First-principles data

When indium monochloride (R3, no. 146) is calculated with r2SCAN+rVV10, the magnetization M is 0.00 μB/atom. We ran r2SCAN on ScPtHg (F-43m, no. 216) and found that its magnetization M is 0.00 μB/atom. We ran PBE on Ta2RhB2 (P4/mbm, no. 127) and found that its magnetization M is 0.00 μB/atom. When NaZnAs (P4/nmm) is calculated with HSEsol, the magnetization M is 0.00 μB/atom. We ran PBE on LaHg2 (P6/mmm, no. 191) and found that its magnetization M is 0.00 μB/atom. When CaThPd6 (Fm-3m, no. 225) is calculated with r2SCAN, the magnetization M is 0.00 μB/atom. We ran r2SCAN on Li2AuBi (Cmcm, no. 63) and found that its magnetization M is 0.00 μB/atom. We ran r2SCAN on Sr2GaGeN (P21/m, no. 11) and found that its magnetization M is 0.00 μB/atom. When LiAlSi (F-43m) is calculated with r2SCAN+rVV10, the magnetization M is 0.00 μB/atom. We ran r2SCAN on Sc4MgH6 (I4/mmm, no. 139) and found that its magnetization M is 0.00 μB/atom. When rubidium ferrite (P212121, no. 19) is calculated with r2SCAN+U, the magnetization M is 0.00 μB/atom. We ran r2SCAN on LaAgAu (Pnma) and found that its magnetization M is 0.00 μB/atom. When CuMnTe2 (Pna21) is calculated with r2SCAN, the magnetization M is 1.00 μB/atom. We ran PBE on MgTaRh2 (Fm-3m, no. 225) and found that its magnetization M is 0.00 μB/atom. When Lu4Ag3F15 (P-6, no. 174) is calculated with HSE06, the magnetization M is 0.00 μB/atom. We ran r2SCAN on RbLiCd3S4 (R3m) and found that its magnetization M is 0.00 μB/atom. We ran PBE on Ba2LuBiO6 (R-3, no. 148) and found that its magnetization M is 0.00 μB/atom. We ran PBE on V4FeP3 (P6322, no. 182) and found that its magnetization M is 0.00 μB/atom. When RbAgC2 (P42/mmc, no. 131) is calculated with r2SCAN, the magnetization M is 0.00 μB/atom. When CoSiSb (Pmn21) is calculated with r2SCAN (remark: the magnetic order is undecided), the magnetization M is 0.12 μB/atom. We ran PBE on LuHfHO3 (P21) and found that its magnetization M is 0.00 μB/atom. When SrSnSe2 (Pmm2, no. 25) is calculated with r2SCAN+rVV10, the magnetization M is 0.00 μB/atom. We ran PBE on AlZrBO5 (C2/c, no. 15) and found that its magnetization M is 0.00 μB/atom. When CaTi(BO3)2 (R-3, no. 148) is calculated with r2SCAN+rVV10, the magnetization M is 0.00 μB/atom.